DFT results

DFT-r2SCAN predicts that rutile-type RuO₂ (-2.25% biaxial strain in the (001) plane, other dimensions held) has a mean nearest-neighbour distance of 1.899 Å, a minimum first-shell distance around Ru of 1.899 Å and a maximum distance from Ru to its first-shell neighbors of 1.961 Å. DFT-PBEsol gives In₂Ga₄PAs₅ (P3m1) a V/N of 24.0 A^3/atom. DFT (LDA) predicts that NaBeP (P4/nmm) (remark: without LO-TO splitting) has a highest phonon wavenumber at q = 0 (without LO–TO splitting) of 600 1/cm. DFT-PBEsol gives CrIr₃ (Pm3̄m) (+1% uniaxial strain along [111]) a minimum optical phonon frequency ω_min at the Γ point (imaginary modes negative) of 122.0 1/cm.